Calculated properties

compound & symmetry & case & functional & remark & result \\
\hline
orthorhombic ordered Cd$_{0.75}$Zn$_{0.25}$S$_{0.75}$Se$_{0.25}$ & #38 & mercury on the cadmium site (next to 2 S and 2 Se), 1 in 12 & DFT (r2SCAN) & - & lattice constant a 4.100 Å; lattice constant b 8.251 Å; lattice constant c 11.67 Å; mean distance from the doped site to its 4 nearest neighbours 2.580 Å; change in volume per atom 0.151 % \\
orthorhombic Ba$_{3}$Pd$_{3}$Ga$_{2}$SiGe$_{6}$ & #42 & - & DFT (r2SCAN) & - & volume 21.6 Å³ per atom \\
orthorhombic LiMnO$_{2}$ & #70 & magnesium on the lithium site, 1 in 8 & PBEsol+U & - & net spin moment of the cell 1 μB; largest spin moment on one atom 4.549 μB \\
tetragonal Nb$_{6}$NiCu(100) & #139 & 9.3 Å film & hybrid DFT (HSE06) & - & work function 4.35 eV \\
monoclinic MnZn$_{2}$O$_{3}$ & #9 & - & r2SCAN+rVV10 & - & largest spin moment on one atom 4.098 μB \\
MnRu2As & Fm-3m & - & DFT (PBEsol) & - & lowest optical phonon at the zone centre (negative if imaginary) 182.6 cm⁻¹ \\
AuZn4Ga & P4/mmm & (110) surface, 4.8 Å film & r2SCAN+SOC & - & surface energy 0.55 J/m² \\
rhombohedral Ba$_{2}$BiTaO$_{6}$ & #148 & magnesium on the bismuth site, 1 in 4 & DFT (r2SCAN) & doubtful & substitution energy -2.90 eV \\